DFT results

According to rSCAN, K<sub>2</sub>FeRuO<sub>6</sub> in R3m has a mean density of states in a window of roughly ±0.4 eV centred on E<sub>F</sub> of 0.222 states/eV per atom, a DOS spin polarization near E<sub>F</sub> of 7.06 % and a maximum spin magnetic moment on a single atom of 1.699 μ_B.
According to PBEsol, a neutral missing strontium atom in Sr<sub>2</sub>BiF<sub>2</sub> in I4/mmm (supercell of 25 atoms) has a mean density of states in a window of roughly ±0.4 eV centred on E<sub>F</sub> of 0.187 states/eV per atom.
At the HSE06 level, Sr7Au3 in P63mc shows a mean density of states in a window of roughly ±0.4 eV centred on E<sub>F</sub> of 0.669 states/eV per atom.
According to PBEsol, a neutral missing oxygen atom (next to 1 Ir and 1 W) in IrWO<sub>5</sub> in Amm2 (supercell of 28 atoms) has a mean density of states in a window of roughly ±0.4 eV centred on E<sub>F</sub> of 0.314 states/eV per atom.
At the rVV10 level, a neutral vanadium monovacancy (6-fold site) in WVS3Te in P3m1 (supercell size: 36 atoms) shows a mean density of states in a window of roughly ±0.4 eV centred on E<sub>F</sub> of 0.356 states/eV per atom, a DOS spin polarization near E<sub>F</sub> of -12.61 %, a net magnetic moment of the simulation cell (spin only) of 2.415 μ_B and a maximum spin magnetic moment on a single atom of 0.698 μ_B.
According to r2SCAN, Zr3Ni4Ge4 in Immm has a mean density of states in a window of roughly ±0.4 eV centred on E<sub>F</sub> of 0.406 states/eV per atom.
At the r2SCAN level, neutral aluminum on the hafnium site in Hf<sub>2</sub>GaAl<sub>3</sub> in R-3m (supercell of 24 atoms) shows a mean density of states in a window of roughly ±0.4 eV centred on E<sub>F</sub> of 0.353 states/eV per atom.
At the r²SCAN+rVV10 level, a neutral missing nickel atom (14-fold site) in SrNi<sub>6</sub>P<sub>2</sub> in P4/mmm (supercell of 36 atoms) shows a mean density of states in a window of roughly ±0.4 eV centred on E<sub>F</sub> of 0.887 states/eV per atom, a DOS spin polarization near E<sub>F</sub> of -28.22 % and a maximum spin magnetic moment on a single atom of 0.812 μ_B.
According to HSE12s, a neutral zirconium self-interstitial in Mg<sub>2</sub>Zr<sub>2</sub>Ti in I4/mmm (supercell of 65 atoms) has a mean density of states in a window of roughly ±0.4 eV centred on E<sub>F</sub> of 0.579 states/eV per atom.
According to PBEsol+D3(BJ), Sr<sub>2</sub>CuSi in R3m has a mean density of states in a window of roughly ±0.4 eV centred on E<sub>F</sub> of 0.685 states/eV per atom.
According to PBEsol, hafnium on the titanium site (3-fold site) in Ti<sub>4</sub>AlC<sub>3</sub> in P6<sub>3</sub>/mmc (12.5% Hf doping) has a mean density of states in a window of roughly ±0.4 eV centred on E<sub>F</sub> of 0.278 states/eV per atom.
According to r2SCAN, La<sub>2</sub>CoGe<sub>2</sub> in C2/m has a mean density of states in a window of roughly ±0.4 eV centred on E<sub>F</sub> of 0.747 states/eV per atom.
According to r2SCAN, a neutral Ti vacancy in ScZrTi2P2 in I4mm (30-atom cell) has a mean density of states in a window of roughly ±0.4 eV centred on E<sub>F</sub> of 0.703 states/eV per atom.
According to MS-PBEl, Sb substituting for Si in FeSi in Pm-3m (1 in 16) has a mean density of states in a window of roughly ±0.4 eV centred on E<sub>F</sub> of 0.654 states/eV per atom.
According to MGGAC, HfTi<sub>3</sub>C<sub>2</sub> in P6<sub>3</sub>/mmc has a mean density of states in a window of roughly ±0.4 eV centred on E<sub>F</sub> of 0.542 states/eV per atom.
At the PBEsol level, Ti<sub>2</sub>TaNbC<sub>4</sub> in R-3m shows a mean density of states in a window of roughly ±0.4 eV centred on E<sub>F</sub> of 0.300 states/eV per atom.
At the r2SCAN level, cadmium on the silicon site in CaF2-type cobalt disilicide (12.5% Cd doping) shows a mean density of states in a window of roughly ±0.4 eV centred on E<sub>F</sub> of 0.435 states/eV per atom.
According to r²SCAN+SOC, Zr<sub>2</sub>Pd<sub>2</sub>Cu<sub>2</sub>GaAl in P-4m2 has a mean density of states in a window of roughly ±0.4 eV centred on E<sub>F</sub> of 0.393 states/eV per atom.
According to PBEsol, MgNi<sub>4</sub>Sb in F-43m has a mean density of states in a window of roughly ±0.4 eV centred on E<sub>F</sub> of 1.019 states/eV per atom.
At the r2SCAN level, a neutral missing cobalt atom in FeCo<sub>2</sub>PtNi<sub>4</sub> in P4mm (supercell of 32 atoms) shows a mean density of states in a window of roughly ±0.4 eV centred on E<sub>F</sub> of 0.834 states/eV per atom, a DOS spin polarization near E<sub>F</sub> of -63.07 %, a net magnetic moment of the simulation cell (spin only) of 38.42 μ_B and a maximum spin magnetic moment on a single atom of 3.163 μ_B.
According to PBEsol, copper on the gold site in Au<sub>2</sub>ZnGa<sub>2</sub> in P6<sub>3</sub>/mmc (1 of 12 replaced) has a mean density of states in a window of roughly ±0.4 eV centred on E<sub>F</sub> of 0.358 states/eV per atom.
According to r2SCAN, arsenic on the germanium site in PtNi<sub>3</sub>GeSi<sub>3</sub> in R3 (1 of 4 replaced) (remark: doubtful: the average over energy may be far from the value at the Fermi level itself, and can even change the other way) has a mean density of states in a window of roughly ±0.4 eV centred on E<sub>F</sub> of 0.372 states/eV per atom.
According to HSE06, a neutral missing aluminum atom (14-fold site) in ZrCu<sub>4</sub>Al<sub>8</sub> in Immm (supercell of 26 atoms) has a mean density of states in a window of roughly ±0.4 eV centred on E<sub>F</sub> of 0.238 states/eV per atom.
At the LDA level, arsenic on the nickel site (site 2 of 2) in T′-La-438 (1 of 6 replaced) shows a mean density of states in a window of roughly ±0.4 eV centred on E<sub>F</sub> of 0.398 states/eV per atom, a DOS spin polarization near E<sub>F</sub> of -15.58 %, a net magnetic moment of the simulation cell (spin only) of 1.293 μ_B and a maximum spin magnetic moment on a single atom of 0.466 μ_B.
At the r²SCAN+D3(BJ)+SOC level, boron on the carbon site in Ti<sub>3</sub>PtC<sub>2</sub> in P6<sub>3</sub>/mmc (1 of 16 replaced) shows a mean density of states in a window of roughly ±0.4 eV centred on E<sub>F</sub> of 0.507 states/eV per atom.
According to PBEsol, manganese on the tin site in A15 Ta<sub>3</sub>Sn (1 of 8 replaced) has a mean density of states in a window of roughly ±0.4 eV centred on E<sub>F</sub> of 0.951 states/eV per atom.
According to PBEsol, cadmium on the titanium site in corundum-type titanium sesquioxide (1 of 16 replaced) has a mean density of states in a window of roughly ±0.4 eV centred on E<sub>F</sub> of 0.529 states/eV per atom.
According to r²SCAN+rVV10, zinc on the gallium site (9-fold site) in MnGa<sub>5</sub> in I4/mcm (1 of 20 replaced) has a mean density of states in a window of roughly ±0.4 eV centred on E<sub>F</sub> of 0.446 states/eV per atom, a DOS spin polarization near E<sub>F</sub> of -42.90 %, a net magnetic moment of the simulation cell (spin only) of 11.42 μ_B and a maximum spin magnetic moment on a single atom of 2.969 μ_B.
At the N12 level, Bi substituting for Sc in Sc2SbSe in R-3m (1 in 14) shows a mean density of states in a window of roughly ±0.4 eV centred on E<sub>F</sub> of 0.525 states/eV per atom.
At the HSE06 level, In substituting for Al in Ga4AlAsSb4 in R3m (1 in 4) shows a mean density of states in a window of roughly ±0.4 eV centred on E<sub>F</sub> of 0.036 states/eV per atom.
At the r²SCAN-L level, Cd substituting for Mg in MgZr2N3 in Pnma (1 in 8) shows a mean density of states in a window of roughly ±0.4 eV centred on E<sub>F</sub> of 0.172 states/eV per atom.
At the r2SCAN level, Pt substituting for Co (site 2 of 3) in Co3Cu4Al in P3m1 (16.7% Pt) shows a mean density of states in a window of roughly ±0.4 eV centred on E<sub>F</sub> of 0.540 states/eV per atom, a DOS spin polarization near E<sub>F</sub> of -48.99 %, a net magnetic moment of the simulation cell (spin only) of 9.554 μ_B and a maximum spin magnetic moment on a single atom of 2.082 μ_B.